crystal	space group	case	functional	remark	result
Na2CeN2	P-3m1	-	r2SCAN	-	hole eff. mass (directional harmonic avg.) 1.405 m₀
TaP	I41md	-3% biaxial strain in the (100) plane	PBEsol	doubtful: two programs disagree under PBEsol	k at 589 nm 2.784
tetragonal Na2MgGeS4	I-42m	-	BLYP+D3	-	me* 0.61 m₀
triclinic SnPd3Te2Se6	P1	-	PET-OMAD-S (machine-learned potential)	-	bulk modulus B 56 GPa
tetragonal Ba2IrO4	I4/mmm	-	rSCAN	-	near-Fermi-level density of states (DOS, window half-width ≈ 0.2 eV) 0.520 states/eV per atom
hexagonal Co3Ni	P-6m2	under biaxial strain of +1% in the (0001) plane	PBEsol+SOC	-	net spin moment 1.38 Bohr magnetons per atom
tetragonal TiRu8	I4/mmm	-	PBEsol	-	near-Fermi-level density of states (DOS, window half-width ≈ 0.2 eV) 1.089 states/eV per atom
orthorhombic Ru5Ga3	Cmmm	-	r2SCAN	-	formation energy from the elements -0.18 eV/atom